DFT results

Compound, Symmetry, Case, Functional, Work function Φ [eV]
nickel disilicide, -, "(111) thin film, about 12 Å thick, with Cu for the outermost Si", revPBE, 3.69
HfTaTe₄ (hafnium tantalum telluride), "P2/m, #10", "freestanding sheet, 3 layers", optB88-vdW, 4.72